{"formula": "hydroxylated monoclinic HfO2(-111) surface (2.3 terminal OH/nm², 2.3 bridging OH/nm²)", "case": "surface Hf atom (bonded to 6 O, and to N of the adsorbate; 1.5 Å below the adsorbate-free surface's top heavy atom; one of 2 alike) beside the adsorbed product of the step O-Hf(NEtMe)3* + O → O-Hf(NEtMe)2(NMeCHMe)* + OH (earlier: Hf(NEtMe)4 binds at O-H and loses NEtMe as HNEtMe), surface coverage 0.76 nm⁻²", "xc": "r2SCAN ΔSCF on r2SCAN+rVV10 geometries", "remark": "its lab check passed, but had no case like this; the product may have lower forms; less sure, as electrons probably drifted into a level that the hole pulls down; less sure for a transition metal in a compound", "XPS chemical shift of Hf 4f7/2 from the substrate component [eV]": -0.17, "final-state term of ΔE_B(Hf 4f7/2) relative to the substrate peak [eV]": -0.22}